{"compound": "a regular Si-O bond near the interface of SiO2 on the polar faces of GaN", "system": "1.3 Å into the amorphous SiO2 from interface 1, the Ga face, (0001), of GaN against SiO2, total charge 0, reaction: Si-O + NH3 → Si-NH2 + H-O", "method": "r²SCAN+rVV10 + transition-state theory with a kT/h prefactor", "remark": "one path at one site in one model; not checked against measurements", "lg(kf/s⁻¹), ZPE-corrected, at 125 °C": -29.0, "lg(kf/s⁻¹), ZPE-corrected, at 400 °C": -11.6, "log10 of the reverse-reaction rate per second with zero-point vibrational energy correction, 125 °C": -25.0, "log10 of the reverse-reaction rate per second with zero-point vibrational energy correction, 400 °C": -9.3}
{"compound": "Si dangling bond back-bonded to two Si and one O near the HfSiO4/Si(001) interface", "system": "0.6 Å into the Si from interface 2, the lower (001) face of Si against HfSiO4, total charge 0, reaction: Si-H + H′2 → Si-H′ + HH′", "method": "r²SCAN + transition-state theory with a kT/h prefactor", "remark": "one path at one site in one model; the same calculation in HSE06 missed its lab check", "lg(kf/s⁻¹), ZPE-corrected, at 125 °C": -12.3, "lg(kf/s⁻¹), ZPE-corrected, at 400 °C": -1.8, "log10 of the reverse-reaction rate per second with zero-point vibrational energy correction, 125 °C": -12.8, "log10 of the reverse-reaction rate per second with zero-point vibrational energy correction, 400 °C": -2.1}
{"compound": "near-interface trivalent carbon defect (C in place of a top-layer Si, bound to three C) in model 4 of the polar-face SiO2/4H-SiC stack", "system": "0.9 Å into the 4H-SiC from interface 1, the Si face, (0001), of 4H-SiC against SiO2, total charge 0, reaction: C-H + NH3 → C-NH2 + H2", "method": "r²SCAN+rVV10 + transition-state theory with a kT/h prefactor", "remark": "one path at one site in one model; the bonds that change differ from those named; not checked against measurements", "lg(kf/s⁻¹), ZPE-corrected, at 125 °C": -31.1, "lg(kf/s⁻¹), ZPE-corrected, at 400 °C": -12.9, "log10 of the reverse-reaction rate per second with zero-point vibrational energy correction, 125 °C": -23.5, "log10 of the reverse-reaction rate per second with zero-point vibrational energy correction, 400 °C": -8.4}
{"compound": "a Si dangling bond (backed by two Si and one Ge) near the interface of HfO2/SiO2 on Si0.75Ge0.25(001) strained to Si", "system": "0.4 Å into the Si0.75Ge0.25 from interface 1, the upper (001) face of Si0.75Ge0.25 against SiO2, total charge 0, reaction: Si-H + HF → Si-F + H2", "method": "r²SCAN + transition-state theory with a kT/h prefactor", "remark": "one path at one site in one model; not checked against measurements", "lg(kf/s⁻¹), ZPE-corrected, at 125 °C": -13.8, "lg(kf/s⁻¹), ZPE-corrected, at 400 °C": -2.7, "log10 of the reverse-reaction rate per second with zero-point vibrational energy correction, 125 °C": -18.2, "log10 of the reverse-reaction rate per second with zero-point vibrational energy correction, 400 °C": -5.3}
{"compound": "ordinary N atom close to the interface between Si3N4 and the underlying Si(001)", "system": "0.1 Å into the Si from interface 1, total charge +1, reaction: H in a bond of the channel → H on the interface's N", "method": "r²SCAN + transition-state theory with a kT/h prefactor", "remark": "one path at one site in one model; not checked against measurements", "lg(kf/s⁻¹), ZPE-corrected, at 125 °C": -0.3, "lg(kf/s⁻¹), ZPE-corrected, at 400 °C": 5.4}
{"compound": "vacant O site near the junction of HfO2 with the (001) surface of Si", "system": "1.0 Å into the amorphous HfO2 from interface 2, the lower (001) face of Si against HfO2, total charge +1, reaction: H in the O vacancy → the vacancy + H on a nearby anion", "method": "r²SCAN + transition-state theory with a kT/h prefactor", "remark": "one path at one site in one model; not checked against measurements", "lg(kf/s⁻¹), ZPE-corrected, at 125 °C": -5.2, "lg(kf/s⁻¹), ZPE-corrected, at 400 °C": 2.4, "log10 of the reverse-reaction rate per second with zero-point vibrational energy correction, 125 °C": 6.8, "log10 of the reverse-reaction rate per second with zero-point vibrational energy correction, 400 °C": 9.5}
{"compound": "near-interfacial O vacancy in the Al2O3/InP(001) heterostructure (In-terminated substrate)", "system": "0.1 Å into the amorphous Al2O3 from interface 1, the upper cation-terminated (001) face of InP against Al2O3, total charge +2, reaction: H in the O vacancy + H on a nearby anion → the vacancy + H2", "method": "HSE06 + transition-state theory with a kT/h prefactor", "remark": "one path at one site in one model; the reactants have a lower arrangement; not checked against measurements", "lg(kf/s⁻¹), ZPE-corrected, at 125 °C": -16.1, "lg(kf/s⁻¹), ZPE-corrected, at 400 °C": -4.0}
{"compound": "Si dangling bond with back-bonds to two Si and one Ge near the interface between SiO2 and Si0.5Ge0.5(001) pseudomorphic to Si", "system": "0.8 Å into the Si0.5Ge0.5 from interface 2, total charge 0, reaction: Si• + HCl → Si-Cl + H", "method": "r²SCAN+rVV10 + transition-state theory with a kT/h prefactor", "remark": "one path at one site in one model; a route with other bond changes is lower; the released atom ends up bonded, not free; more than one step, with one saddle converged; not checked against measurements", "lg(kf/s⁻¹), ZPE-corrected, at 125 °C": 9.1, "lg(kf/s⁻¹), ZPE-corrected, at 400 °C": 10.9, "log10 of the reverse-reaction rate per second with zero-point vibrational energy correction, 125 °C": -3.4, "log10 of the reverse-reaction rate per second with zero-point vibrational energy correction, 400 °C": 3.5}
{"compound": "an O vacancy near the interface of amorphous Al2O3 on SnO(001)", "system": "2.7 Å into the amorphous Al2O3 from interface 1, total charge 0, reaction: the O vacancy + H2 → 2 H on its cations", "method": "r²SCAN+rVV10 + transition-state theory with a kT/h prefactor", "remark": "one path at one site in one model; not checked against measurements", "lg(kf/s⁻¹), ZPE-corrected, at 125 °C": 6.4, "lg(kf/s⁻¹), ZPE-corrected, at 400 °C": 9.3}
{"compound": "N dangling bond (back-bonded to two Si) near the nitrided SiO2/Si(110) interface", "system": "0.3 Å into the amorphous SiO2 from interface 2, total charge 0, reaction: N-H → bare N + H on a nearby anion", "method": "HSE06 + transition-state theory with a kT/h prefactor", "remark": "one path at one site in one model; not checked against measurements", "lg(kf/s⁻¹), ZPE-corrected, at 125 °C": -15.3, "lg(kf/s⁻¹), ZPE-corrected, at 400 °C": -3.5}
{"compound": "regular arsenic-arsenic bond near the interface of Al2O3 with the arsenic-terminated (001) face of In0.5Ga0.5As", "system": "1.2 Å into the In0.5Ga0.5As from interface 2, the lower As-terminated (001) face of In0.5Ga0.5As against Al2O3, total charge 0, reaction: among the atoms of As-As + HF, a step that breaks As-H, As-As and Al-F and forms As-As, As-H, Al-O, Al-F, O-Al and Al-F", "method": "r²SCAN + transition-state theory with a kT/h prefactor", "remark": "one path at one site in one model; a more direct path may be much lower; not checked against measurements", "lg(kf/s⁻¹), ZPE-corrected, at 125 °C": -3.2, "lg(kf/s⁻¹), ZPE-corrected, at 400 °C": 3.6, "log10 of the reverse-reaction rate per second with zero-point vibrational energy correction, 125 °C": -15.1, "log10 of the reverse-reaction rate per second with zero-point vibrational energy correction, 400 °C": -3.4}